Calculated properties

| compound | case | functional | remark | result |
|---|---|---|---|---|
| a-HfO₂ (6.7 OH/nm²) | reaction [C7H7N]H* + Hf(NMe2)4 → [C7H7N]Hf(NMe2)3* + HNMe2 (Hf(NMe2)4 = tetrakis(dimethylamido)hafnium) at a full inhibitor layer of p-toluidine (bound by toluidine + OH* → C7H8N* + H2O; 4.2 per nm²), less one molecule per cell,, 1.19 nm² supercell, gas pressure 10 Pa | transition-state theory on ωB97M-V//r2SCAN+rVV10 | not checked against measurements; an unconfirmed saddle; one patch of a glass that a learned potential made; other bonds change too; with estimated vibrations | Arrhenius activation energy referenced to the adsorbed state at 250 °C 1.99 eV; log10(k/s⁻¹) from the adsorbed state at 250 °C -10.1; log10 of the backward rate constant (s⁻¹) at 250 °C 7.7; log10 of the reactive sticking coefficient at 250 °C -19.5 |
| bare (100) face of TiN | WCl5 adsorbed on a full inhibitor layer of bis(dimethylamino)dimethylsilane (bound by SiMe2(NMe2)2 → SiC4H12N* + C2H6N*; 1.1 per nm²), 1.78 nm² supercell | optB88-vdW//r2SCAN+rVV10 | not checked against measurements | adsorption energy for molecular (undissociated) adsorption, negative if favourable -2.94 eV |
| a-SiO₂ (4.1 OH/nm²) | reaction [C8H17O3P]H* + Ru(EtCp)2 → [C8H17O3P]Ru(EtCp)* + EtCpH (Ru(EtCp)2 = bis(ethylcyclopentadienyl)ruthenium) at a full inhibitor layer of octylphosphonic acid (bound by OctPO3H2 + OH* → PC8H18O3* + H2O; 4.1 per nm²), less one molecule per cell,, 1.45 nm² supercell, gas pressure 10 Pa | transition-state theory on rev-vdW-DF2//r2SCAN+rVV10 | not checked against measurements; one patch of a glass that a learned potential made; the reference layer relaxed to a lower form; the separated products may be too high; the slab has a lower form; with estimated vibrations | E_a,des of the gaseous product at 250 °C (Arrhenius) 1.44 eV; log10 of the desorption rate constant of the gaseous product in s⁻¹ at 250 °C 6.6 |
| Ru(0001) with a (2×2) overlayer of 0.25 ML O in hcp hollow sites | reaction [C4H9S]* + MoO2Cl2 → Cl* + [C4H9S]MoO2Cl at a full inhibitor layer of butanethiol (bound by BuSH → C4H9S* + ½ H2; 5.7 per nm²), 1.76 nm² supercell | rev-vdW-DF2//r2SCAN+rVV10 | not checked against measurements | ΔE_rxn (separated reactants → adsorbed products) 1.12 eV; energy of the separated products relative to the separated reactants 0.40 eV |
| clean (110) facet of W | reaction [C5H14NSi]* + Y(MeCp)3 → MeCp* + [C5H14NSi]Y(MeCp)2* (Y(MeCp)3 = tris(methylcyclopentadienyl)yttrium) at a full inhibitor layer of (dimethylamino)trimethylsilane (bound by SiMe3(NMe2) → SiC5H14N* + ½ H2; 2.0 per nm²), 1.48 nm² supercell, gas pressure 10 Pa | transition-state theory on optB88-vdW//r2SCAN+rVV10 | not checked against measurements; from a constrained structure, not a true saddle; with estimated vibrations | log10(k/s⁻¹) from the adsorbed state at 250 °C -5.9 |
| clean (111) facet of Cu | tricarbonyl(trimethylenemethane)ruthenium adsorbed on a full inhibitor layer of HCOOH (bound by HCOOH → CHO2* + ½ H2; 6.7 per nm²), less one molecule per cell,, 1.48 nm² supercell | rev-vdW-DF2//r2SCAN+rVV10 | not checked against measurements | adsorption energy for molecular (undissociated) adsorption, negative if favourable -0.64 eV |